Calculated properties

[r2SCAN + T-matrix and Boltzmann transport] cubic boron monophosphide, substitutional Cr impurity at the B site, charge state +1, 2 unpaired electrons, free-carrier scattering neglected, defect concentration 1 × 10²⁰ cm⁻³, T = 300 K, RTA (remark: this method missed its lab check on dopants that give free carriers; leaves out scattering by the defect's spin or reorientation): phonon frequency (below which 50% of the heat is carried) = 3.0 THz, phonon mean free path (below which 50% of the heat is carried) = 440 nm
[r2SCAN + T-matrix and Boltzmann transport] β-trisilicon tetranitride, substitutional Pt impurity at the Si site, charge state -4, off-center Pt, free-carrier scattering neglected, defect concentration 1×10²⁰ cm⁻³, 300 K, RTA (remark: this method missed its lab check on dopants that give free carriers; the defect's scattering is probably a little low; this method makes the pure crystal's conductivity far too high): phonon frequency (below which 50% of the heat is carried) = 4.7 THz, phonon mean free path (below which 50% of the heat is carried) = 44 nm